Within HISS, fluorine interstitial (F_i) in a-In-Ga-Zn-O with In:Ga:Zn = 3:2:1 (at a site where it rests at charge -1 as a fluoride ion, with F bonded to Zn at 2.07 Å, Ga at 2.16 Å, In at 2.33 Å, Fermi level at the conduction band minimum, against ½F2) (remark: a learned potential made the glass; not checked against measurements; one site in one model) is found to have a ΔE_f (charge -1) of -3.62 eV.
CHCHC on the (211) surface of rhodium was studied in rev-vdW-DF2 (remark: this method missed its lab check), where its formation energy referenced to gas-phase CH₄ and H₂ equals 2.39 eV.
CHCHCCH adsorbed on CoSi₂(110) exposing both Co and Si atoms was studied in RPBE//rev-vdW-DF2 (remark: the same calculation in rev-vdW-DF2 missed its lab check), where its formation energy referenced to gas-phase CH₄ and H₂ equals 5.56 eV.
Within HSE06, interstitial O in amorphous Ga-Zn oxide (Ga:Zn = 2:1) (at a site where it rests at charge 0 as a peroxide ion, with O bonded to Ga at 1.85 Å, Ga at 1.97 Å, and O bonded to Zn at 2.03 Å, Ga at 2.13 Å, Fermi level at the conduction band minimum, against ½O2) (remark: a learned potential made the glass; not checked against measurements, and a related check on crystals missed; one site in one model) is found to have a ΔE_f (charge 0) of 1.08 eV and a ΔE_f (charge -2) of -1.87 eV.
Within r2SCAN, F occupying the oxygen site in amorphous 3:1:1 In-Ga-Zn oxide (mean over sites, Fermi level at the conduction band minimum, against ½F2 and ½O2) (remark: a learned potential made the glass; not checked against measurements; the sites that gave a value needn't be typical; some sites trap no further electrons; some of its traps are shallow in r2SCAN, and may ionise in a larger cell) is found to have a ΔE_f (charge -1) of 0.78 eV.
CHCCHCCCHCO on the (10-11) surface of ruthenium was studied in RPBE//rev-vdW-DF2 (remark: the same calculation in rev-vdW-DF2 missed its lab check), where its formation energy w.r.t. CH₄(g) + H₂O(g) + H₂(g) equals 8.94 eV.
Within rev-vdW-DF2, atomic Ni adsorbed on Al/Ni-terminated NiAl(110) precovered with 6.4 CH per nm² (0.94 nm² cell) (remark: this method missed its lab check on clean surfaces; the layer rearranges into a lower form than its reference) is found to have a formation energy relative to Ni(s) of 0.32 eV and a change in adsorption energy relative to the clean surface (positive = weaker binding) of -0.64 eV.
Within RPBE//rev-vdW-DF2, CH₂C/TaSi₂(10-12) (Si-terminated) (remark: the same calculation in rev-vdW-DF2 missed its lab check) is found to have a formation energy referenced to gas-phase CH₄ and H₂ of 2.58 eV.
TiCpCl2 adsorbed on Si-terminated C49-TiSi2(021) (axes a < c < b) was studied in optB88-vdW//rev-vdW-DF2 (remark: the same calculation in rev-vdW-DF2 missed its lab check; the surface itself rearranges), where its formation energy taking Ti(s), CH₄(g), HCl(g) and H₂(g) as the reference states equals -0.01 eV.
TiH(NH2)F adsorbed on N/Ti-terminated TiN(100) was studied in RPBE//rev-vdW-DF2 (remark: the same calculation in rev-vdW-DF2 missed its lab check), where its formation energy taking Ti(s), HF(g), NH₃(g) and H₂(g) as the reference states equals -2.37 eV.
Within RPBE//rev-vdW-DF2, Ti(N(CH3)2) adsorbed on Al-terminated Al3Ti(110) (remark: the same calculation in rev-vdW-DF2 missed its lab check; the program warned about an electronic state) is found to have a formation energy taking Ti(s), CH₄(g), NH₃(g) and H₂(g) as the reference states of 2.05 eV.
Within optB88-vdW//rev-vdW-DF2, AlH(CH3) adsorbed on Al-terminated θ-CuAl2(001) precovered with 15.7 Al per nm² (1.46 nm² cell) (remark: the same calculation in rev-vdW-DF2 missed its lab check on clean surfaces) is found to have a formation energy from bulk Al and gaseous CH₄ of 0.06 eV and a change in adsorption energy relative to the clean surface (positive = weaker binding) of 0.28 eV.